Simulation summary

Within r2SCAN+rVV10, a free-standing (101) film of 5 cation layers cut from tetragonal (P42/nmc) ZrO2 (indexed on a 3.6 × 3.6 × 5.2 Å cell, with 1 H2O taken up on each face per 45 Å² cell) (remark: not checked against measurements) is found to have a mean cation–O bond length for 3-coordinate O at the surface of 2.18 Å, a mean net Bader charge of surface O coordinated to 3 metal atoms of -1.34 e, a mean cation–O bond length for 4-coordinate O at the surface of 2.22 Å, a mean net Bader charge of surface O coordinated to 4 metal atoms of -1.34 e, a mean OH–cation bond distance for surface OH with 1 cation neighbour of 2.01 Å and a net Bader charge averaged over surface OH units each bonded to 1 metal ion of -0.65 e.